TiRhGe in Ima2 by r2SCAN -> D$_{calc}$ 8.28 g/cm³, energy relative to competing phases -54 meV atom⁻¹, cohesive energy E$_c$ 5.50 eV per atom, density of states at the Fermi level 0.66 per eV per atom
YCr(BO$_3$)$_2$ in R$\bar{3}$ by r2SCAN -> D$_{calc}$ 4.22 g/cm³, energy relative to competing phases 14 meV atom⁻¹, cohesive energy E$_c$ 6.64 eV per atom
PbTiTeO$_6$ in P$\bar{3}$1c by r2SCAN -> D$_{calc}$ 6.27 g/cm³, energy relative to competing phases -23 meV atom⁻¹, cohesive energy E$_c$ 4.91 eV per atom
TiMnAs in P$\bar{6}$2m by r2SCAN+rVV10 -> D$_{calc}$ 6.78 g/cm³, energy relative to competing phases 25 meV atom⁻¹, cohesive energy E$_c$ 4.58 eV per atom, density of states at the Fermi level 0.52 per eV per atom
CaAl$_2$Se$_2$S$_2$ in Cccm by r2SCAN+rVV10 -> D$_{calc}$ 3.22 g/cm³, energy relative to competing phases 16 meV atom⁻¹, cohesive energy E$_c$ 4.54 eV per atom
SrPb$_{15}$Tm$_8$Sb$_8$O$_{48}$ in P1, no spin by r2SCANh -> D$_{calc}$ 9.32 g/cm³
PrNi$_5$B$_2$ in Immm by r2SCAN -> D$_{calc}$ 8.20 g/cm³, energy relative to competing phases 52 meV atom⁻¹, density of states at the Fermi level 0.45 per eV per atom
Ti$_2$PdCu$_2$ in Immm by r2SCAN -> D$_{calc}$ 7.74 g/cm³, energy relative to competing phases 76 meV atom⁻¹, cohesive energy E$_c$ 4.51 eV per atom, density of states at the Fermi level 0.63 per eV per atom
MnAu$_2$ in I4/mmm by r2SCAN -> D$_{calc}$ 14.82 g/cm³, energy relative to competing phases -13 meV atom⁻¹, cohesive energy E$_c$ 3.64 eV per atom, density of states at the Fermi level 0.32 per eV per atom; vs experimental value: density 15.33 g/cm³ (body-centred tetragonal, powder, Debye-Scherrer X-ray diffraction)
ordered inverse spinel Zn$_2$TiO$_4$ by r2SCAN -> D$_{calc}$ 5.34 g/cm³, energy relative to competing phases 13 meV atom⁻¹, cohesive energy E$_c$ 5.07 eV per atom; vs experimental value: Zn2TiO4 (spinel, Fd-3m): density 5.295 g/cm³ (X-ray density)
SrSn$_2$O$_3$ in Pcca by r2SCAN+rVV10 -> D$_{calc}$ 4.60 g/cm³, energy relative to competing phases 139 meV atom⁻¹, cohesive energy E$_c$ 4.90 eV per atom
Ti$_{16}$C$_8$BiAs$_7$ in P$\bar{6}$m2 by r2SCAN -> D$_{calc}$ 6.11 g/cm³, energy relative to competing phases 53 meV atom⁻¹, cohesive energy E$_c$ 5.89 eV per atom, density of states at the Fermi level 0.57 per eV per atom